crystal & space group & theory & elongation of the Wulff polyhedron & degree of flatness of the equilibrium particle shape & fraction of the Wulff shape covered by the predominant {hkl} family [%] & weighted surface energy γ̄ (Wulff shape) [J m-2] & ΔE$_f$ (5 nm particle) [eV atom⁻¹] & equilibrium morphology sphericity \\
\hline
ZrScN$_2$ & P4/mmm, No. 123 & r²SCAN & 1.04 & 1 & 68 & 1.52 & -1.941 & 0.81 \\
Cu$_2$SiTe$_2$S & Imm2, No. 44 & r2SCAN+rVV10 & 1.15 & 1.225 & 47 & 0.34 & -0.104 & 0.87 \\